{"formula": "single Al atom on freestanding pristine monolayer 1H-MoSe2", "xc": "RPBE on r2SCAN+rVV10 geometries", "remark": "the same calculation in r2SCAN+rVV10 missed its lab check", "binding energy (at its deepest site, against the free atom, positive if bound) [eV]": 0.78, "energy relative to the free atom (at the transition state for passing through) [eV]": 1.41}
{"formula": "isolated Zn⁰–Bi⁰ atom pair", "case": "lowest-energy electronic state found", "xc": "scalar-relativistic r2SCAN", "highest occupied orbital energy (0.8 Å apart) [eV]": -2.06, "highest occupied orbital energy (0.9 Å apart) [eV]": -5.49, "highest occupied orbital energy (1 Å apart) [eV]": -6.66, "highest occupied orbital energy (1.1 Å apart) [eV]": -6.26, "highest occupied orbital energy (1.2 Å apart) [eV]": -6.10, "highest occupied orbital energy (1.3 Å apart) [eV]": -5.78}
{"formula": "4H-SiC", "sg": "P63mc", "case": "Y on C's site, 4H polytype, quasi-cubic (k) C site, charge +3, Y relaxed off the site, like an interstitial beside a vacancy, no free-carrier scattering, averaged over directions", "xc": "HSE06 (partly with r2SCAN force constants) + T-matrix and Boltzmann transport", "remark": "the same calculation in r2SCAN missed its lab check on dopants that give free carriers; the defect's scattering is probably a little low; rough, as it's largely extrapolated to long waves; from a small supercell, whose images affect the defect strongly", "lattice thermal conductivity at 300 K (1e21 defects/cm³) [W/(m K)]": 48.5}
{"formula": "bare tungsten(110)", "case": "reaction HfCp(OMe)3 → Hf(C5H5)(OMe)2* + OMe* (HfCp(OMe)3 = (cyclopentadienyl)trimethoxohafnium) at a full inhibitor layer of bis(dimethylamino)dimethylsilane (bound by SiMe2(NMe2)2 → SiC4H12N* + C2H6N*; 1.3 per nm²), 1.48 nm² supercell, gas pressure 10 Pa", "xc": "transition-state theory on optB88-vdW//r2SCAN+rVV10", "remark": "not checked against measurements; a spectator ligand has slipped on or left its metal; an unconfirmed saddle; the inhibitors move aside, over an unknown barrier; with estimated vibrations", "log10 of the rate constant of the reaction from the adsorbed state in s⁻¹ (250 °C)": -13.5}
{"formula": "(111)-oriented silicon in which every top surface atom carries one H atom", "case": "etch step (*Si)SiH(OH)2 + HCl(g) → *SiH + SiHCl(OH)2(g) (HCl breaking the last Si-Si back bond), in-plane cell area of 1.15 nm²", "xc": "HSE06-D3(BJ)//r2SCAN+rVV10 with a CCSD(T) cluster correction", "remark": "not checked against measurements", "adsorption energy before reaction (negative if bound) [eV]": -0.27, "reaction energy (from the separated reactants to the separated products) [eV]": -0.79, "reaction energy (from the separated reactants to the adsorbed products, before desorption) [eV]": -1.08, "desorption energy of the gaseous product [eV]": 0.28}
{"formula": "amorphous In3GaZn2O8 with an amorphous Al2O3 overlayer", "case": "O atom (bonded to 1 H at 0.98 Å, 1 Zn at 1.99 Å and 1 In at 2.15 Å; bonded to the added H; 1.5 Å into the amorphous In3GaZn2O8 from the interface) at an O vacancy with added 2 H (charge +4; 2.0 Å into the amorphous In3GaZn2O8 from the interface) in a stack", "xc": "hybrid DFT (HSE06)", "remark": "one small model of the interface; includes a wider rearrangement of the stack; the passivant doesn't stay bonded at the defect", "intrinsic-atomic-orbital (IAO) charge of O (ground state) [e]": -0.87}
{"formula": "wurtzite aluminum nitride", "case": "N-site Si, energetically preferred configuration in each charge state", "xc": "DFT (r2SCAN)", "remark": "not checked against measurements", "transition level above valence band (+1/0) [eV]": 1.76, "pressure coefficient of the transition level's height above the valence band (+1/0) [meV/GPa]": 9, "pressure coefficient of the transition level's depth below the conduction band (+1/0) [meV/GPa]": 33, "experiment": "AlN (P63mc): defect level below the conduction band = 250 meV (for Si, donor ionization energy)"}
{"formula": "*NHN → *NH + *N over Ru(0001)", "xc": "r2SCAN+rVV10//rev-vdW-DF2", "remark": "not checked against measurements", "reaction energy (each species adsorbed separately) [eV]": -2.45}
{"formula": "Cl-substituted bixbyite Y2O3(111) (initially bare, 0.5 O nm⁻² replaced, 2 Cl for each)", "case": "cell area 1.94 nm²", "xc": "HSE06//r2SCAN+rVV10", "shift of the vacuum level from the unmodified surface (against the potential deep in the slab) [eV]": 0.34}
{"formula": "amorphous In-Ga-Zn oxide (In:Ga:Zn = 1:2:1)", "case": "O atom (bonded to 2 In and 1 Ga; 3.25 Å from the defect) at an O vacancy holding two H (charge 0; as two H on metals; the missing O was bonded to 3 In; nearest metals In at 2.1 Å, In at 2.1 Å, In at 2.1 Å, Ga at 3.2 Å and Zn at 3.7 Å)", "xc": "LAK on r2SCAN geometries", "remark": "such values missed their lab check; a learned potential made the glass", "quadrupole coupling C_Q of ¹⁷O [MHz]": 4.38}
{"formula": "bare Cu(111)", "case": "inhibitor layer of acetylacetone (enol) (bound by Hacac → C5H7O2* + ½ H2), 1.48 nm² cell, 0.7 molecules per nm²", "xc": "r2SCAN+rVV10", "fraction of the surface covered by the molecules' van der Waals spheres": 0.21, "diameter of the widest opening [Å]": 9.5, "mean height of the molecules' top atoms above the surface [Å]": 4.6}
{"formula": "an isolated pair of neutral O and Mn atoms", "case": "lowest electronic state found, spin-unrestricted", "xc": "scalar-relativistic r2SCAN", "expectation value of S² (0.125 Å apart)": 3.75, "expectation value of S² (0.15 Å apart)": 3.75, "expectation value of S² (0.2 Å apart)": 0.81, "expectation value of S² (0.25 Å apart)": 0.78, "expectation value of S² (0.3 Å apart)": 0.78, "expectation value of S² (0.35 Å apart)": 0.79}